First-principles data

1. Si2CGe in P3m1, +1.6% biaxial strain in the (0001) plane: GFN1-xTB (tight binding) electronic density of states near the Fermi level (within about 0.2 eV) 0.057 states/eV per atom, strain energy 5.581 meV per atom, mean in-plane normal stress in the tension-positive convention 3.346 GPa